First-principles data

transition-state theory on rev-vdW-DF2//r2SCAN+rVV10 gives the reaction O-H* + Ru(tmm)(CO)3 → O-Ru(CO)3(tmm·H)* (Ru(tmm)(CO)3 = tricarbonyl(trimethylenemethane)ruthenium) at a full inhibitor layer of butylphosphonic acid (bound by BuPO3H2 + OH* → PC4H10O3* + H2O; 3.4 per nm²), less one molecule per cell, on a-SiO₂ (4.1 OH/nm²) (lateral cell area 1.45 nm², under 10 Pa of gas) (remark: not checked against measurements; one patch of a glass that a learned potential made; the product can fall back, so it assumes a further step that takes 1 s; the slab has a lower form; with estimated vibrations) a log10 of the net turnover frequency in s⁻¹ at 150 °C, neglecting competing reactions of -19.5, a log10 of the net turnover frequency in s⁻¹ at 250 °C, neglecting competing reactions of -18.5 and a log10 of the net turnover frequency in s⁻¹ at 350 °C, neglecting competing reactions of -17.8.